Simulation summary

4H-SiC, interstitial gold, 4H polytype, charge +2, spin 1/2, about Cs symmetry, nucleus: Si with 4 C at 1.84 to 1.90 Å, 1 Au at 2.31 Å and 5 Si at 2.40 to 2.49 Å, part of the defect, 3.72 Å from the atom with the most spin by PBEsol on HSE06 geometries (remark: the isotropic part lacks core polarization) => isotropic hyperfine interaction with the ²⁹Si nucleus -16.3 MHz, ²⁹Si anisotropic HFCC A_aniso (A∥ = A_iso + 2A_aniso) -1.36 MHz
hydroxylated monoclinic HfO2(001), with 7.6 bridging OH per nm², band of the antisymmetric Hf-O stretch of O bonded to three Hf (mixed with the skeletal bend at Hf bonded to Cl and four O; Hf-O stretch of O bonded to two Hf; the 2nd highest in wavenumber of 3 such; one mode per cell) at the reacting site after the step O-H* + (O)2HfCl2* → (O)3HfCl* + HCl (earlier: HfCl4 binds at O-H and loses Cl as HCl, then the grafted group loses Cl as HCl to another O-H; one surface proton had also moved), 1.1 nm² cell by DFT (PBEsol) (remark: such values missed their lab check in r2SCAN+rVV10; the product may have lower forms; less sure, as it couples to atoms that were held) => band position (harmonic approximation) 658 1/cm
reactant complex of the gas-phase oxidative addition Ru(Me-amd)2(CO) + N2H4 → Ru(Me-amd)2(NH2)2(CO), singlet; Me-amd: N,N'-dimethylacetamidinate by ωB97M-V//ωB97X-D3(BJ) (remark: not checked against measurements) => relative enthalpy at 298 K (vs. separated reactants) -121.8 kJ mol⁻¹
Ga_As defect near the Al2O3/In0.5Ga0.5As(001) interface with cation termination, 2.6 Å from interface 1 toward the In0.5Ga0.5As bulk, top cation-terminated (001) In0.5Ga0.5As/Al2O3 boundary, bonds to 2 Ga + 2 In by HSE06 hybrid DFT (remark: one site in one model) => total spin moment in charge state 0 0.00 Bohr magnetons, shortest bond distance from the Ga atom, to a neighboring Ga, charge state 0 2.395 Å, IAO charge of the Ga atom, charge state 0 -0.11 e